Task: estimate the DFT-LDA result for an isolated sheet of orthorhombic TiS₅ in #63 (layer count 1).
Answer: electron work function 5.31 eV

Q: What does MVS give for the (11-20) surface of TiPt2Al4 in R-3m (10.7 Å film) (remark: doubtful)?
A: The electron work function is 4.61 eV.

Q: What does DFT-LDA give for a (101̄0) slab of CsMo₃Te₃ (about 9 Å thick, with rubidium in place of the outermost cesium) (remark: doubtful)?
A: The electron work function is 3.18 eV.

Q: What does DFT (PBEsol) give for an orthorhombic Zr₂CuGe₄(001) slab in #63 (5.6 Å thick)?
A: The electron work function is 4.14 eV.

Q: What does HSEsol give for an orthorhombic Ta₅W₆Mo(001) slab in #71 (20.3 Å thick)?
A: The electron work function is 4.97 eV.

Task: estimate the HISS result for a tetragonal YTi₂Al₄(100) slab in #139 (10.3 Å thick).
Answer: electron work function 4.49 eV

Q: What does BEEF-vdW give for a cubic Ca₂Rh₆B(111) slab in #225 (9.3 Å thick)?
A: The electron work function is 4.13 eV.

Task: estimate the DFT (PBEsol) result for a tetragonal Nb₅Mo₃(110) slab in #123 (4.5 Å thick).
Answer: electron work function 4.50 eV

Task: estimate the r2SCAN+SOC result for a tetragonal Ti₃Zn₂Ga(101) slab in #123 (8.1 Å thick).
Answer: electron work function 3.95 eV

Task: estimate the DFT (PBEsol) result for a trigonal Fe₂Co(101̄0) slab in #164 (6.9 Å thick).
Answer: electron work function 4.46 eV

Q: What does DFT-LDA give for a hexagonal RuCo₃(112̄0) slab in #187 (7.7 Å thick)?
A: The electron work function is 4.77 eV.

Task: estimate the mBEEF result for the (10-11) surface of LaGa2Si2 in P-3m1 (13.0 Å film).
Answer: electron work function 3.87 eV